Computed values

crystal  space group  system  theory  remark  result
HfZrO4  Pc  C on O's site next to W on Hf's site, polar orthorhombic phase, Hf and Zr in alternate (001) planes, charge -2, on the O site with 2 Hf at 2.13 to 2.25 Å and 2 Zr at 2.13 to 2.26 Å, atom: Hf with 6 O at 2.08 to 2.21 Å and 1 C at 2.25 Å, 2.2 Å from the defect  r2SCAN ΔSCF  such values missed their lab check, which had only other elements; the frozen core may make Hf's shifts 10 to 20% too large  initial-state Hf 4f binding-energy shift with respect to the pristine crystal -0.57 eV
HfO2 (monoclinic, (001) orientation) on SiO2 (amorphous)  -  Hf atom (bonded to 8 O at 2.05 to 2.60 Å; 3.3 Å from the defect's centre; 1.4 Å into the monoclinic HfO2 from the interface) at an O vacancy with added N (charge +2; spin moment 1 μB; 0.3 Å into the amorphous SiO2 from the interface) in a stack  PBEsol ΔSCF on HSE06 geometries  atoms' shifts narrowly missed their lab check; one small model of the interface; includes a wider rearrangement of the stack; atoms move off their sites; the frozen core made Hf's shifts 21% too large in test molecules  initial-state Hf 4f binding energy shift relative to the same atom in the defect-free structure 0.81 eV; Hf 4f chemical shift due to final-state effects, relative to the same atom in the defect-free system -0.12 eV